DFT results

bare W(110), (cyclopentadienyl)tris(dimethylamido)hafnium adsorbed on a full inhibitor layer of C6H6 (bound by C6H6 → C6H5* + ½ H2; 2.7 per nm²), 1.48 nm² cell | transition-state theory on r²SCAN+rVV10 (remark: not checked against measurements; with estimated vibrations) | Arrhenius activation energy of molecular desorption (250 °C) 0.80 eV | log10 of the prefactor of molecular desorption in s⁻¹ (250 °C) 19.1 | log10 of the rate constant of molecular desorption in s⁻¹ (150 °C) 9.6 | log10 of the rate constant of molecular desorption in s⁻¹ (250 °C) 11.4 | log10 of the rate constant of molecular desorption in s⁻¹ (350 °C) 12.6
monoclinic As2Se3 (P21/c), Cl on Se's site, on the 4e site with 2 As neighbours at a mean 2.41 Å | DD-RSH-CAM (remark: this method missed its lab check on levels) | emission width at 300 K (hole capture at charge 0) 0.40 eV
CaAu (Cmcm), r2SCAN structure, axes a < c < b | LAK | product ρλ of resistivity and mean free path (constant mean free path, along a) 19.9 ×10⁻¹⁶ Ω m² | product ρλ of resistivity and mean free path (constant mean free path, along b) 15.7 ×10⁻¹⁶ Ω m² | product ρλ of resistivity and mean free path (constant mean free path, along c) 10.1 ×10⁻¹⁶ Ω m² | product ρλ of resistivity and mean free path (constant mean free path, from the conductivity's mean over directions) 14.1 ×10⁻¹⁶ Ω m²
dissociative electron ionisation of an isolated Zr(SH)4 molecule into Zr(SH)3⁺, neutral SH and 2 outgoing electrons | ωB97M-V//ωB97X-D3(BJ) (remark: not checked against measurements) | thermochemical threshold energy at 0 K 10.82 eV
amorphous InGaZnO4 quenched at 270 K/ps, Ga atom (bonded to 4 O; 2.34 Å from the defect) at interstitial H (charge +1; as a hydroxyl; nearest metals Ga at 2.3 Å, In at 2.5 Å, Ga at 2.5 Å, Zn at 2.6 Å and Ga at 2.7 Å) | r²SCAN (remark: not checked against measurements; a learned potential made the glass; without the cell's charged background, about 0.2 eV higher per unit of positive charge; with the core hole its sign may differ) | initial-state Ga 1s binding-energy shift (relative to its element's mean in the defect-free film) 0.31 eV | initial-state Ga 1s binding-energy shift (relative to the same atom without the defect) 0.24 eV
amorphous 1:3:6 indium-gallium-zinc oxide, Ga atom (with a share of the trapped electrons; neighbours O at 1.84, 1.90 and 1.90 Å; nearest metal Ga at 2.34 Å; 2.94 Å from the defect) at interstitial H (charge -1; as a hydroxyl; nearest metals Ga at 2.4 Å, Zn at 2.5 Å, Zn at 2.6 Å, Zn at 2.7 Å and Ga at 2.9 Å) | LAK ΔSCF on r²SCAN geometries (remark: not checked against measurements; a learned potential made the glass; metals trap two of the electrons, and in HSE06 such forms are almost never as stable as charge +1; includes a lasting rearrangement of the glass; without the cell's charged background, about 0.2 eV higher per unit of positive charge) | core-level Ga 2p binding-energy shift (relative to its element's mean in the defect-free film) -0.35 eV
[TeO2(OH)2]2- in aqueous media, seesaw, singlet | B3LYP-D4/C-PCM with no outer waters | highest harmonic wavenumber 3764 cm-1
c-[C(C(C)(CH2))CCHC(CH3)(O)CHCH]* + O* → c-[C(C(C)(CH2))CCC(CH3)(O)CHCH]* + OH* on Ru(10-11) | r²SCAN+rVV10//rev-vdW-DF2 (remark: the same calculation in rev-vdW-DF2 missed its lab check; the barrier may be too low, as DFT didn't follow the whole path) | activation barrier from the separately adsorbed reactants 1.70 eV
C in-diffusion at Al-terminated RuAl(100), 1.4 C atoms/nm², from its most stable site up to 2.15 Å deep to that 2.15 to 4.3 Å deep | RPBE + harmonic transition-state theory on rescaled rev-vdW-DF2 geometries and vibrations (remark: not checked against measurements) | log10 of the rate constant in s⁻¹ (200 °C) -1.0 | log10 of the rate constant in s⁻¹ (300 °C) 1.5 | log10 of the rate constant in s⁻¹ (400 °C) 3.2
dissociative attachment process e + TaH2Cl3 → Cl + TaH2Cl2⁻ in the gas phase | r²SCAN-D4//ωB97X-D3(BJ) (remark: not checked against measurements) | thermochemical threshold energy at 0 K 2.97 eV
low quartz (SiO2), (F_O + Va_Si) complex, charge -2, spin 1/2, about C1 symmetry, nucleus: F with 1 Si at 1.57 Å, part of the defect, 2.68 Å from the atom with the most spin | PBEsol on HSE06 geometries (remark: HSE06, which gave the structure, may spread the hole too far; in a test radical the isotropic part was over 25% off the all-electron value) | isotropic ¹⁹F hyperfine coupling a -10.2 MHz | axial ¹⁹F hyperfine coupling b (A∥ = a + 2b) 2.30 MHz
anatase TiO2 (I41/amd), F on O's site next to Y on Ti's site, charge 0, atom: F with 2 Ti at 2.15 to 2.17 Å, 1 Y at 2.25 Å and 6 O at 2.67 to 2.73 Å, part of the defect | HSE06 ΔSCF on r²SCAN geometries (remark: such values missed their lab check, which had only other elements) | core-level F 1s binding-energy shift (relative to F on O's site at charge +1) -0.42 eV
scission of surface-bound CoH(PF3) into surface-bound CoH and PF3 on Co(0001) | harmonic transition-state theory on RPBE//rev-vdW-DF2 (remark: a ligand is bound by another atom than usual) | log10 of the forward rate constant in s⁻¹ (200 °C) 7.7 | log10 of the forward rate constant in s⁻¹ (300 °C) 8.6 | log10 of the forward rate constant in s⁻¹ (400 °C) 9.3
freestanding ZrO2 membrane with (011) faces and 12 cation layers, derived from the polar oIII polymorph (Pca2_1), polar axis c, with 3 H2O taken up on each face and 1 × (H⁺ taken off on the positive face and H⁺ added on the negative face) per 38 Å² cell | r²SCAN+rVV10 (remark: not checked against measurements) | spacing between cation layers 7 and 8 (counted from the polarization's positive face) 1.792 Å | spacing between cation layers 8 and 9 (counted from the polarization's positive face) 1.795 Å | spacing between cation layers 9 and 10 (counted from the polarization's positive face) 1.792 Å | spacing between cation layers 10 and 11 (counted from the polarization's positive face) 1.808 Å | spacing between cation layers 11 and 12 (counted from the polarization's positive face) 1.720 Å
Pb on pristine free-standing 1L h-BN (single atom) | rev-vdW-DF2 on r²SCAN+rVV10 geometries (remark: the same calculation in r2SCAN+rVV10 missed its lab check) | binding energy (at its deepest site, against the free atom, positive if bound) 0.49 eV | energy relative to the free atom (at the transition state for passing through) 9.59 eV
surface reaction Si2H6(ads) → 2 SiH3(ads) on Ir(111) with 1.9 preadsorbed acetylacetonate ligands per nm², 1.61 nm² cell, acac: acetylacetonate | rev-vdW-DF2 (remark: not checked against measurements; an adsorbed state may be short-lived; only a state on top of the layer, and a chemisorbed one may have been missed; it may split as it lands; a bond is so stretched that an adsorbate may be little more than its pieces) | reaction energy (each species adsorbed separately) -3.85 eV